Simulation summary

DFT (r2SCAN) gives hexagonal Al₃CoY₂ (space group P6₃/mmc, No. 194) a nearest neighbours (Co–Al) of 2.67 Å and a nearest neighbours (Y–Al) of 3.13 Å. DFT (r2SCAN) predicts that tetragonal NbTiZn₆ (space group P4/mmm, No. 123) has a formation energy of -0.21 eV per atom. DFT (r2SCAN) gives hexagonal Fe₃Ga₂Y (space group P6/mmm, No. 191) a field gradient Vzz (Y) of 0.43 ×10²¹ V/m², a field gradient's asymmetry (Y) of 0.00, a field gradient Vzz (Fe) of -5.35 ×10²¹ V/m², a field gradient's asymmetry (Fe) of 0.18, a field gradient Vzz (Ga) of -10.4 ×10²¹ V/m² and a field gradient's asymmetry (Ga) of 0.00. DFT (r2SCAN) gives hexagonal Ni₂SnTe (space group P6̄m2, No. 187) an absorption of a small sphere in water (400 to 700 nm) of 15 μm²/μm³ and an absorption of a small sphere in water (700 to 1350 nm) of 5.7 μm²/μm³.